Calculations on Mg7Pd2Ag in P3m1 with DFT (r2SCAN) yield a density of states N(E) averaged over approximately E_F ± 0.2 eV of 0.388 states/eV per atom.

With DFT-PBEsol, we obtain for the (1 1 0) face of Al₅Ni₂Pt₂Rh in P4/mmm, tetragonal (film thickness 8.3 Å) a density of states N(E) averaged over approximately E_F ± 0.2 eV of 0.416 states/eV per atom.

Calculations on the (0 0 1) face of AsAuTe in C2/m, monoclinic (film thickness 11.8 Å) with hybrid DFT (HSE06) (remark: doubtful) yield a density of states N(E) averaged over approximately E_F ± 0.2 eV of 0.251 states/eV per atom.

Calculations on the (1 1 0) face of AgAu₄Nb in P4/mmm, tetragonal (film thickness 4.1 Å) with hybrid DFT (HSE06) (remark: doubtful) yield a density of states N(E) averaged over approximately E_F ± 0.2 eV of 0.204 states/eV per atom.

With DFT (r2SCAN), we obtain for the (001) surface of Rh2Zn in I4/mmm (5.5 Å film) a density of states N(E) averaged over approximately E_F ± 0.2 eV of 2.281 states/eV per atom.

With DFT (r2SCAN), we obtain for a film, in (100) orientation, of CaCu₄Mg₂ (thickness: approx. 13 Å, indexing: ordered cell) a density of states N(E) averaged over approximately E_F ± 0.2 eV of 0.412 states/eV per atom.

With DFT (LDA), we obtain for the (1 0 1) face of tetragonal IrV (film thickness 13.1 Å) a density of states N(E) averaged over approximately E_F ± 0.2 eV of 0.871 states/eV per atom.

With r²SCAN+SOC, we obtain for the (112̄0) face of IrSb in P6₃/mmc, hexagonal (film thickness 8.0 Å) (remark: doubtful) a density of states N(E) averaged over approximately E_F ± 0.2 eV of 0.548 states/eV per atom.

Calculations on V2W7 in P-3m1 with optB88-vdW yield a density of states N(E) averaged over approximately E_F ± 0.2 eV of 0.392 states/eV per atom.

Calculations on CaIn2Ge2 in P-3m1 with hybrid DFT (HSE06) yield a density of states N(E) averaged over approximately E_F ± 0.2 eV of 0.080 states/eV per atom.

With OFR2, we obtain for Zr2TaTe6 in C2/m a density of states N(E) averaged over approximately E_F ± 0.2 eV of 0.466 states/eV per atom.

With r²SCAN+SOC, we obtain for AuInY in P6̄2m, hexagonal (remark: doubtful) a density of states N(E) averaged over approximately E_F ± 0.2 eV of 0.339 states/eV per atom.